DFT results

Crystal & Space group & Method & Remark & E$_{f}$ [eV per atom] & experiment \\
\hline
Ir5RhCo4 & Amm2 & HSE06 & doubtful: the cell isn't fully relaxed & 0.0 & - \\
tetragonal Pt$_{2}$CuAl & No. 99 & BLYP & - & -0.5 & - \\
tetragonal PtRh$_{4}$Ti$_{5}$ & No. 123 & PET-OMat-S (machine-learned potential) & - & -0.7 & - \\
tetragonal Mn$_{4}$Al$_{3}$GaGe$_{4}$ & No. 107 & r²SCAN & - & -0.2 & - \\
orthorhombic Rb$_{3}$TaSe$_{2}$Po$_{2}$ & No. 42 & PET-MAD-S 1.6 (machine-learned potential) & - & -1.1 & - \\
CsRb4ICl4 & Imm2 & HSE06 & - & -2.0 & - \\
rhombohedral KBrCl$_{2}$ & No. 166 & HSE06 & - & -1.1 & - \\
chalcopyrite AgInSe2 & I-42d & r²SCAN & - & -0.5 & formation enthalpy -241.8 kJ/mol, or -0.6265 eV/atom \\